{"compound": "Zr₂VC₂N", "space_group": "P-3m1", "method": "GGA-PBEsol", "formation energy from the elements [eV per atom]": -1.11}
{"compound": "NiAuCu2", "space_group": "R3m", "method": "PET-OMat-S (machine-learned potential)", "formation energy from the elements [eV per atom]": 0.10}
{"compound": "ordered Y₂Se₂.₅S₀.₅", "space_group": "P-1", "method": "TPSSh", "theoretical VBM–CBM gap [eV]": 1.81}
{"compound": "Ru-Pd-Al-Ga compound RuPdAlGa", "space_group": "Pmmm", "system": "on the lattice of RuPdZnGa", "method": "GGA-PBEsol", "mean density of states in a window of roughly ±0.2 eV centred on EF [states/eV per atom]": 0.296, "mean Fermi speed [10⁵ m/s]": 5.494, "direction-averaged ωp [eV]": 4.855, "(ρλ)_avg over directions [10⁻¹⁶ Ω m²]": 16.38}
{"compound": "Ba-Mg-Ag compound BaMgAg", "space_group": "P4/nmm", "method": "DFT-LDA", "remark": "doubtful: the average over energy may be far from the value at the Fermi level itself, and can even change the other way", "mean density of states in a window of roughly ±0.2 eV centred on EF [states/eV per atom]": 0.809}
{"compound": "HgZn₃STe₃", "space_group": "P3m1", "system": "+2.4% biaxial strain in the (10-10) plane, other dimensions held", "method": "revPBE0", "theoretical Eg (direct) [eV]": 1.106, "energy difference ΔE with respect to the unstrained lattice [meV atom⁻¹]": 11.02, "average in-plane stress (σxx + σyy)/2 (tensile > 0) [GPa]": 2.415}
{"compound": "KNaAu₂Te₂ (potassium sodium gold telluride)", "space_group": "Amm2", "method": "GGA-PBEsol", "remark": "doubtful: it relaxed to a cell whose proportions differ from the given one's by over 8%; without LO-TO splitting", "highest Γ-point phonon frequency [cm^-1]": 197}
{"compound": "La-Cu-Zn-Hg compound La₂Cu₄ZnHg₃", "space_group": "C222", "method": "GGA-PBEsol", "mean atomic volume [A^3/atom]": 19.6}
{"compound": "Ti-In-Sn compound Ti₆InSn", "space_group": "P-6m2", "method": "r2SCAN meta-GGA", "basal-plane ρe-ph at 300 K [μΩ cm]": 134.0, "c-axis ρe-ph at 300 K [μΩ cm]": 58.54, "EPC constant λ": 0.413, "average distance an electron travels between collisions at 300 K [nm]": 2.721}
{"compound": "AgAlTe2", "space_group": "Pmn21", "method": "GGA-PBEsol", "remark": "without LO-TO splitting", "highest Γ-point phonon frequency [cm^-1]": 349}
{"compound": "Ag-In compound AgIn₅", "space_group": "P4/mmm", "method": "PET-OMAD-S (machine-learned potential)", "lowest zone-center optical phonon frequency (negative if imaginary) [cm^-1]": 17.32}
{"compound": "anti-CdI2-type dititanium oxide", "method": "DFT-LDA", "remark": "without LO-TO splitting", "highest Γ-point phonon frequency [cm^-1]": 530}